DFT results

Hg2SSe (I-42d)
functional: DFT-r2SCAN
remark: without LO-TO splitting
highest phonon wavenumber at q = 0 (without LO–TO splitting): 259 cm-1

Ta2O5 (Cmmm), +2.4% (010) biaxial strain
functional: DFT-PBEsol
remark: without LO-TO splitting
highest phonon wavenumber at q = 0 (without LO–TO splitting): 842 cm-1

TiMoRu3Co3 (P-4m2)
functional: r²SCAN+rVV10
average volume per atom: 12.5 Å³/atom

CdHg4Te5 (I-4)
functional: PET-OMAD-S (machine-learned potential)
G_VRH: 9.73 GPa
Hill-averaged Young's modulus: 26.89 GPa
second-order elastic constant C11: 48.21 GPa
second-order elastic constant C12: 30.91 GPa
second-order elastic constant C13: 35.00 GPa
second-order elastic constant C33: 44.40 GPa
observed: Hg0.8Cd0.2Te (alloy, F-43m): Young's modulus 48.1 GPa (single crystal, (111) face, Bridgman-grown)

MnFe2Si (Fm-3m), +3.6% shear strain between [110] and [001]
functional: MS2
net spin moment: 0.75 μB/atom
observed: unstrained MnFe2Si (L21, Fm-3m): saturation moment per atom 0.44 μB (spontaneous magnetisation at 4.2 or 5 K)

MgMoTeO6 (P312)
functional: HSEsol
remark: doubtful
conduction-band effective mass: 1.51 m₀

TaVC (P31m)
functional: DFT-HSE06
D(E) averaged from about 0.2 eV below to about 0.2 eV above EF: 0.290 states/eV per atom

CaPdO3 (Cmcm)
functional: DFT (LDA)
formation energy per atom: -1.93 eV/atom

Ba5Ca (P4/mmm)
functional: HISS
calculated band-gap energy: 0.00 eV

cubic Heusler Mn3Ga
functional: DFT-PBEsol
lattice parameter along the a axis: 5.703 Å
crystal density: 8.399 g cm⁻³
mean nearest-neighbour distance: 2.469 Å
observed: Mn3Ga (D0_3, Fm-3m): a = 5.91 Å (cubic, out-of-plane parameter, film on V (001)); Mn3Ga (tetragonal, I4/mmm): density 7184 kg/m³ (300 K, from X-ray cell)

Fe2PtPd (P4/mmm)
functional: EAM (force field)
average volume per atom: 13.0 Å³/atom

VRh3 (R-3m)
functional: DFT-r2SCAN
lattice parameter along the a axis: 5.336 Å
length of lattice vector c: 6.539 Å
crystal density: 11.11 g cm⁻³
mean nearest-neighbour distance: 2.668 Å
V–neighbour distance averaged over the 12 closest atoms: 2.669 Å

LaScZn4 (P6/mmm)
functional: DFT-HSE06
average volume per atom: 20.8 Å³/atom

CuAgHgSnS4 (I-4)
functional: DFT-HSE06
calculated direct band gap: 0.871 eV

Ga4PAs3 (Amm2)
functional: SCAN+rVV10
average volume per atom: 21.9 Å³/atom

high-pressure clinoenstatite (MgSiO3) (C2/c)
functional: DFT-PBEsol
calculated band-gap energy: 4.58 eV
observed: MgSiO3 (enstatite, Pbca): band gap 8.8 eV (300 K, normal-incidence specular reflectance)

Sc2InGaN4 (C2/m)
functional: DFT-PBEsol
formation energy per atom: -1.01 eV/atom

Cd3Zn2Sn (P4/mmm)
functional: DFT-HSE06
calculated band-gap energy: 0.00 eV

GaAl2BP4 (R3m), -2.4% (0001) biaxial strain
functional: DFT-HSE06
calculated direct band gap: 2.005 eV

KInCl3 (R3), +1% (0001) biaxial strain, out-of-plane dimension fixed
functional: evGW0@r²SCAN
calculated band-gap energy: 4.69 eV

In2GaP2Sb (Cm)
functional: DFT-PBEsol
softest optical mode frequency at q = 0 (negative if unstable): 45.97 cm-1
κl,avg (300 K): 13.13 W/(m K)
mean κ_lat of the monoisotopic crystal at T = 300 K: 13.26 W/(m K)

Sn3Si7 (I-4m2), -3% uniaxial strain along [110]
functional: DFT-HSE06
remark: doubtful: the average over energy may be far from the value at the Fermi level itself, and can even change the other way
D(E) averaged from about 0.2 eV below to about 0.2 eV above EF: 0.066 states/eV per atom

ZnGa2O4 (Imma)
functional: HISS
average volume per atom: 10.1 Å³/atom

ZnAlAsSe (R3m), -1% (0001) biaxial strain
functional: PBEsol+D3
strain-induced change in total energy: 2.116 meV per atom
avg. in-plane stress (+ = tension): -1.542 GPa

LaZrSbO6 (P312)
functional: revTPSS
remark: doubtful: it includes the strain energy of another functional's geometry
formation energy per atom: -2.72 eV/atom

CaNi3Al2 (P6/mmm), P = 2 GPa
functional: DFT (LDA)
remark: doubtful
D(E) averaged from about 0.2 eV below to about 0.2 eV above EF: 0.379 states/eV per atom

RuPt (P-6m2)
functional: DFT (LDA)
formation energy per atom: 0.12 eV/atom

Zn3CdTe4 (Amm2)
functional: PBEsol+D3
remark: without LO-TO splitting
highest phonon wavenumber at q = 0 (without LO–TO splitting): 205 cm-1

BaPbS2 (Pm)
functional: AM05
average volume per atom: 30.0 Å³/atom

W4SiGe7 (Imm2)
functional: DFT-HSE06
calculated band-gap energy: 0.00 eV

face-centered cubic Pd, +1.6% (110) biaxial strain, out-of-plane dimension fixed
functional: DFT-r2SCAN
electron-phonon coupling parameter: 0.425
mean free path of electrons at 300 K: 6.954 nm

In2AlAs3 (Cm)
functional: DFT (LDA)
D(E) averaged from about 0.2 eV below to about 0.2 eV above EF: 0.378 states/eV per atom